Crystal; Symmetry; System; Functional; Bulk elastic modulus [GPa]; measured
YGaN2; P3m1; -; DFT-LDA; 138; -
Al4TeSe2S; P3m1; constrained to the Ga4TeSe2S lattice; PBE+D3(BJ); 34; -
TiTaGe2; Pmm2; -; GGA-PBEsol; 159; -
Ru2Co3Ni3; P4mm; -; SevenNet-0 (machine-learned potential); 227; -
Al3P2As; P3m1; -; MACE-MPA-0 (machine-learned potential); 93; -
HgZn2O3; C2; -; MACE-MPA-0 (machine-learned potential); 109; -
TaMoS2Se2; P-6m2; -; rev-vdW-DF2; 54; -
CsSnBr3; Pm-3m; on the lattice of CsSnI3; GGA-PBEsol; 8; -
CuAl3; P4/mmm; -; GGA-PBEsol; 99; -
ordered Hg0.5Cd0.5S; P3m1; -; SevenNet-l3i5+D3(BJ) (machine-learned potential); 57; -
Sn4SeSTe2; P2/m; -; MACE-MPA-0 (machine-learned potential); 43; -
PbSnI4; R-3m; -; rev-vdW-DF2; 14; -
NbTi3Si4; Pmmm; -; GGA-PBEsol; 149; -
B3NPAs; P3m1; -; PET-OMat-S (machine-learned potential); 165; -
KLaHf2O6; P4/mmm; -; MACE-MPA-0+D3(BJ) (machine-learned potential); 178; -
fcc Ir; Fm-3m; -; GGA-PBEsol; 391; bulk modulus = 360 GPa (fcc)